Computed values

Si(001)-2×1 surface without adsorbates, band of the bend of SiH bonded to Ge and two Si (2 modes per cell) at the reacting site after the step SiHCl3(g) → SiCl3* + H* (at the two atoms of one dimer (bare Si and bare Ge)), 2.4 nm² cell
functional: GGA-PBEsol
remark: not checked against measurements; the product may have lower forms; rough, from few k-points
infrared intensity per cell, sum of the two in-plane polarizations: 510 km/mol